TiN(111), with a full layer of F in the places of the next N, reaction Mo(CO)6 → Mo(CO)5* + CO, 0.93 nm² cell
functional: r2SCAN+rVV10
newly formed Mo-F bond length in the product: 2.44 Å